First-principles data

Q: What does r2SCAN+rVV10 give for the band of the O-H stretch of hydrogen-bonded OH bonded to Si (one mode per cell) at the reacting site after the step O-SiMe3* + HfCl4 → O-HfCl3* + SiMe3Cl (earlier: SiMe3(NMe2) binds at O-H and loses NMe2 as HNMe2) on low-cristobalite SiO2(101) (single-silanol coverage: 4.9 nm⁻²) (A_cell = 1.6 nm²) (remark: not checked against measurements; the product may have lower forms)?
A: The IR band intensity per simulation cell (electric field along the surface normal) is 110 km/mol.